Simulation summary

gas-phase reaction AlH(CH3)2 → AlH(CH3) + CH3 by RPBE//PBE0-D3(BJ) (remark: not checked against measurements) → Δ_rH(298 K) 308.1 kJ/mol
the gas-phase reaction Ir(MeCp)(cod) → Ir(MeCp) + cod, cod: 1,5-cyclooctadiene by rev-vdW-DF2//PBE0-D3(BJ) (remark: not checked against measurements) → Δ_rH(298 K) 494.9 kJ/mol
the gas-phase silylation Ti(N(CH3)2)3Cp + SiH4 → Ti(N(CH3)2)3(SiH3) + CpH by PW6B95-D3(BJ)//ωB97X-D3(BJ) (remark: not checked against measurements) → Δ_rH(298 K) 138.4 kJ/mol
the gas-phase reaction ZnH(NEtMe) → ZnH(NHMe) + C2H4 by ωB97M(2)//PBE0-D3(BJ) (remark: not checked against measurements) → ΔH_rxn at 298 K 85.8 kJ/mol
gas-phase reaction SiH3(NMe2) + NH3 → SiH3(NH2) + HNMe2 by r2SCAN-D4//PBE0-D3(BJ) (remark: not checked against measurements) → ΔH_rxn at 298 K 3.4 kJ/mol
gas-phase reaction SiH2(NEt2)2 → Si(NEt2)2 + H2 by PBE0-D3(BJ) → ΔH_rxn at 298 K 146.6 kJ/mol, entropy of reaction at 298 K and 1 bar 109 J/(mol K)
gas-phase reaction ZnH(vinyl) → Zn + C2H4 by PBE0-D3(BJ) (remark: not checked against measurements) → ΔH_rxn at 298 K -29.4 kJ/mol, entropy of reaction at 298 K and 1 bar 94 J/(mol K)
gas-phase reaction MoO2F → MoOF + O by RPBE//PBE0-D3(BJ) (remark: not checked against measurements) → Δ_rH(298 K) 640.7 kJ/mol
gas-phase oxidative addition Rh(acac)(cod) + HCl → RhH(acac)(cod)Cl, acac: acetylacetonate, cod: 1,5-cyclooctadiene by PBE0-D3(BJ)//ωB97X-D3(BJ) (remark: the same calculation in ωB97M-V missed its lab check on transition metals' reaction enthalpies; a species has a lower, rearranged form) → Δ_rH(298 K) 6.1 kJ/mol
SiH2Cl2 + SiF2 → SiH2ClSiClF2 (insertion, gas phase) by CCSD(T)//ωB97X-D3(BJ) → Δ_rH(298 K) -127.2 kJ/mol
oxidative addition Pt(CH2CHCH2)2(g) + NH3(g) → PtH(CH2CHCH2)2(NH2)(g) by ωB97M-V//ωB97X-D3(BJ) (remark: this method missed its lab check on transition metals' reaction enthalpies) → Δ_rH(298 K) 129.5 kJ/mol, Δ_rG(100 °C, 1 bar) 184.0 kJ/mol, Δ_rG(200 °C, 1 bar) 198.4 kJ/mol, Δ_rG(300 °C, 1 bar) 212.6 kJ/mol, Δ_rG(400 °C, 1 bar) 226.6 kJ/mol
exchange reaction Al(CH3)2Cl(g) + Zn(C2H5)2(g) → Al(C2H5)(CH3)2(g) + Zn(C2H5)Cl(g) by PBE0-D3(BJ)//ωB97X-D3(BJ) (remark: not checked against measurements) → Δ_rH(298 K) 10.4 kJ/mol
vapor-phase conversion of Ru(C6H6) and N2O to RuO(C6H6) and N2 via oxygen transfer by PW6B95-D3(BJ)//ωB97X-D3(BJ) (ωB97X-V for some structures) (remark: the same calculation in ωB97M-V missed its lab check on transition metals' reaction enthalpies) → Δ_rH(298 K) -310.1 kJ/mol
gas-phase reaction In(OtBu)3 + HF → InF(OtBu)2 + tBuOH by PBE0-D3(BJ) (remark: not checked against measurements) → ΔH_rxn at 298 K -23.1 kJ/mol, entropy of reaction at 298 K and 1 bar 48 J/(mol K)
gas-phase reaction CH3N(CH3)CHO → CH3N(CH2)CHO + H by r2SCAN-D4//PBE0-D3(BJ) (remark: not checked against measurements) → Δ_rH(298 K) 368.7 kJ/mol
gas-phase protolysis Nb((CH3)3CN)(N(CH3)2)3 + HCOOH → Nb((CH3)3CN)(N(CH3)2)2(HCOO) + HN(CH3)2 by r2SCAN-D4//ωB97X-D3(BJ) (remark: the same calculation in ωB97M-V missed its lab check on transition metals' reaction enthalpies) → Δ_rH(298 K) -87.9 kJ/mol